Simulation summary

SrLiSb (#194) by WC → hole mass (harmonic mean over directions) 0.174 m_e, shear modulus (Hill average) 30.69 GPa, Young's modulus (Hill average) 72.03 GPa, elastic constant C11 86.99 GPa, elastic constant C12 15.26 GPa
BaPdS2 (#63), -1% biaxial strain in the (001) plane by optB88-vdW (remark: doubtful: the gap is so narrow that the bands may be inverted) → hole mass (harmonic mean over directions) 1.187 m_e
Rb2SnBrI3 (#107), on the lattice of Cs2SnBrI3 by HSE06 hybrid DFT → mean distance to the nearest neighbour 3.221 Å, mean distance from the Rb site to its first shell of neighbours 4.086 Å
ZrAu3 (#59) by r2SCAN meta-GGA → density of states within about 0.2 eV of the Fermi level 0.486 states/eV per atom
fergusonite LuNbO4 (C2/c) by optB86b-vdW → calculated band gap 3.54 eV
Hf2VS6 (#148), at 2 GPa by AM05+SOC (remark: doubtful) → density of states within about 0.2 eV of the Fermi level 0.494 states/eV per atom
Sc5HfN6 (#12) by SCAN → density of states within about 0.4 eV of the Fermi level 0.122 states/eV per atom
Sc4P3S (#65) by TM → density of states within about 0.2 eV of the Fermi level 0.216 states/eV per atom
LiBiO3 (#161) by r2SCAN-L → hole mass (harmonic mean over directions) 2.071 m_e
W3NbSe8 (#187) by GFN1-xTB (tight binding) → elastic constant C33 87.44 GPa, elastic constant C44 9.43 GPa, Poisson's ratio (Hill average) 0.273
InAl5P2As4 (P3m1), -1.5% biaxial strain in the (0001) plane, other dimensions held by HSE06 hybrid DFT → calculated smallest direct gap 2.121 eV, median energy of the optical transitions 5.504 eV, energy relative to the unstrained cell 6.784 meV/atom, mean in-plane stress, positive in tension -3.153 GPa
L12 TiIr3 by TPSS → density of states within about 0.2 eV of the Fermi level 0.687 states/eV per atom, mean Fermi velocity 4.726 10⁵ m/s